TiNbCu2 (P-6m2) by GGA-PBEsol => mean density of states in a window of roughly ±0.2 eV centred on E_F 1.002 states/eV per atom, Drude plasma energy ħω_p averaged over directions 4.575 eV, basal-plane Drude plasma energy ħω_p 4.645 eV, free-carrier plasma energy in the c direction 4.431 eV, bulk resistivity × MFP, directional mean 9.132 10⁻¹⁶ Ω m², product of resistivity and electron mean free path in the ab plane 8.378 10⁻¹⁶ Ω m²
δ-Pd2Al3 (P-3m1) by GGA-PBE => mean density of states in a window of roughly ±0.2 eV centred on E_F 0.234 states/eV per atom
MoSi3C4 (P3m1) by GFN1-xTB (tight binding) => mean density of states in a window of roughly ±0.2 eV centred on E_F 0.323 states/eV per atom
Y2C (R-3m) by r²SCAN => mean density of states in a window of roughly ±0.2 eV centred on E_F 0.778 states/eV per atom, mean Fermi velocity ⟨v_F⟩ 2.336 10⁵ m/s, Drude plasma energy ħω_p averaged over directions 2.325 eV, basal-plane Drude plasma energy ħω_p 2.666 eV, free-carrier plasma energy in the c direction 1.417 eV, bulk resistivity × MFP, directional mean 21.28 10⁻¹⁶ Ω m²
A15 Mo3Si (Pm-3n) by GGA-PBE => mean density of states in a window of roughly ±0.2 eV centred on E_F 0.511 states/eV per atom
Ti2NbRu3 (P4/mmm) by vdW-DF-cx => mean density of states in a window of roughly ±0.2 eV centred on E_F 0.550 states/eV per atom
Mo2CAl (P-6m2) by GGA-PBE => mean density of states in a window of roughly ±0.2 eV centred on E_F 0.593 states/eV per atom, mean Fermi velocity ⟨v_F⟩ 3.512 10⁵ m/s
antiperovskite Ti3InC (Pm-3m), on the lattice of Ti3AlC by DFT-LDA => mean density of states in a window of roughly ±0.2 eV centred on E_F 0.640 states/eV per atom
NbMo (Cmme) by revPBE => mean density of states in a window of roughly ±0.2 eV centred on E_F 0.662 states/eV per atom, mean Fermi velocity ⟨v_F⟩ 6.063 10⁵ m/s
HfRuPdSi2 (I-4m2) by GGA-PBEsol => mean density of states in a window of roughly ±0.2 eV centred on E_F 0.395 states/eV per atom, isotropic shear modulus μ (Hill approximation) 87.02 GPa, isotropic Young's modulus in the Voigt–Reuss–Hill (VRH) scheme 228.2 GPa, C11 295.4 GPa, C12 158.7 GPa, C13 140.1 GPa
TiN by GGA-PBEsol => mean density of states in a window of roughly ±0.2 eV centred on E_F 0.401 states/eV per atom, mean Fermi velocity ⟨v_F⟩ 7.356 10⁵ m/s, Drude plasma energy ħω_p averaged over directions 7.912 eV, bulk resistivity × MFP, directional mean 5.961 10⁻¹⁶ Ω m²; vs experiment: plasma energy 7 eV
Hf2WCN2 (P3m1), fixed Nb2WCN2 cell by PW91 => mean density of states in a window of roughly ±0.2 eV centred on E_F 0.450 states/eV per atom
LuNi2Ge2 (I4/mmm) by DFT-LDA => mean density of states in a window of roughly ±0.2 eV centred on E_F 0.636 states/eV per atom
MoWN2 (P-6m2) by r²SCAN => mean density of states in a window of roughly ±0.2 eV centred on E_F 0.520 states/eV per atom, mean Fermi velocity ⟨v_F⟩ 6.335 10⁵ m/s, Drude plasma energy ħω_p averaged over directions 7.688 eV, basal-plane Drude plasma energy ħω_p 7.337 eV, free-carrier plasma energy in the c direction 8.348 eV, bulk resistivity × MFP, directional mean 5.639 10⁻¹⁶ Ω m²
HfZr3N4 (P4/mmm) by GGA-PBEsol => mean density of states in a window of roughly ±0.2 eV centred on E_F 0.308 states/eV per atom, isotropic shear modulus μ (Hill approximation) 162.2 GPa, isotropic Young's modulus in the Voigt–Reuss–Hill (VRH) scheme 406.1 GPa, C11 473.8 GPa, C12 230.1 GPa, C13 110.9 GPa
LiNi2Ge (Fm-3m), on the lattice of LiNi2Sn by DFT-LDA => mean density of states in a window of roughly ±0.2 eV centred on E_F 0.736 states/eV per atom, mean Fermi velocity ⟨v_F⟩ 4.223 10⁵ m/s, largest on-site spin moment 0.000 Bohr magnetons